Calculations on Na6WO6 (R-3) with r2SCAN yield a shortest W–O bond length of 1.95 Å and a shortest Na–O bond length of 2.25 Å.
Calculations on Nb5Al (Cmmm) with r2SCAN yield a first-neighbor distance r(Nb–Nb) of 2.78 Å and a shortest Nb–Al bond length of 2.83 Å.